Cd$_5$Ga$_2$Se$_8$ [No. 119]; r2SCAN+rVV10; crystal density: 5.48 g/cm3; ΔE vs. competing phases: 24 meV per atom; cohesive energy (E$_{coh}$): 2.98 eV atom⁻¹
Mg$_7$Au$_2$In [No. 139]; r2SCAN+rVV10; crystal density: 5.24 g/cm3; ΔE vs. competing phases: 32 meV per atom; cohesive energy (E$_{coh}$): 2.62 eV atom⁻¹; DOS(E$_F$): 0.33 per eV per atom
Ni3As2 [Ibam]; r2SCAN; formation energy from the elements: -0.27 eV atom⁻¹
Zr$_5$Sn$_3$B [No. 193]; r2SCAN; bulk modulus B$_0$: 116 GPa
HfTi$_2$N [No. 12]; r2SCAN; modulus of rigidity: 91 GPa; E-modulus: 227 GPa
BaGaBi$_2$ [No. 12]; r2SCAN; magnetization M: 0.00 μ_B/atom
InNbO$_4$ [No. 12]; r2SCAN; formation energy from the elements: -2.46 eV atom⁻¹
Mg3SeS2 [Cc]; r2SCAN; r2SCAN electronic dielectric constant: 3.93
TiMoN2 [P63/mmc]; r2SCANh; magnetization M: 0.16 μ_B/atom
Zr3WN6 [Cmc21], (110) surface; r2SCAN; surface energy γ: 0.96 J/m2
Dy$_2$CO [No. 15]; r2SCAN, with independent particles; extinction coefficient κ of the film at a wavelength of 193 nm: 1.27; optical constant n of the film at a wavelength of 193 nm: 2.23
Cd$_2$GeSiAs$_4$ [No. 82]; r2SCAN+rVV10; crystal density: 5.35 g/cm3; ΔE vs. competing phases: 0 meV per atom; cohesive energy (E$_{coh}$): 3.13 eV atom⁻¹
Chevrel-phase SmMo$_6$S$_8$; r2SCAN; mean atomic volume: 18.4 Å3/atom
Sc$_6$Fe$_2$Al [No. 71], (011) surface plane; r2SCAN; surface energy γ: 1.48 J/m2
LiZn2F5 [C2/c], temperature: 900, bands: hse06, carriers: electrons, doping: 19; phonons at Γ and the response to a field (r2SCAN); relative permittivity ε$_r$ (static, AMSET input): 8.2; polar phonon effective energy ħω_eff: 53 meV
Li$_3$Zn$_2$F$_7$ [No. 36], (111) surface plane; r2SCAN; surface energy γ: 0.64 J/m2
Fe9Co2 [C2/m]; r2SCAN; formation energy from the elements: -0.08 eV atom⁻¹
ThSe [No. 129], (110) surface plane; r2SCAN; electron work function: 2.34 eV
Ho$_2$Pt$_6$B [No. 166]; r2SCAN; ρ$_{ph}$(300 K) along the best-conducting direction (r2SCAN): 23.77 μΩ·cm
AlSiAs [No. 160]; Boltzmann equation in r2SCAN; off-diagonal fraction κ$_{OD}$/κ$_L$ at 300 K (BTE, r2SCAN): 0.09 %; κ$_L$,max/κ$_L$,min at 300 K (r2SCAN, BTE): 1.63; lowest directional κ$_L$ at 300 K (r2SCAN, phonon BTE): 42.70 W/(m·K); mean fractional phonon linewidth at T = 300 K from r²SCAN Boltzmann transport calculations: 0.32 %; mean phonon thermal conductivity at 300 K calculated with the r2SCAN functional: 60.56 W/(m·K)
chalcopyrite LiInSe$_2$; r2SCAN+rVV10; magnetization M: 0.00 μ_B/atom
YbBr2 [Pnnm]; HSE06; computed lowest direct bandgap: 3.14 eV; computed electronic band gap E$_g$ with SOC included: 2.51 eV
NbNiB2 [Pnma]; r2SCAN; photon-energy span of the hyperbolic band: 0.00 eV; C*$_{ab}$: 7; color coordinate L*: 77.6; redness (a*): 0.00; colour coordinate b*: 7; minimum ħω_p over polarizations: 2.00 eV
In$_2$BiTe [No. 166]; r2SCAN+rVV10; photon-energy span of the hyperbolic band: 0.00 eV; C*$_{ab}$: 9; color coordinate L*: 86; redness (a*): -6; colour coordinate b*: 7; minimum ħω_p over polarizations: 5.97 eV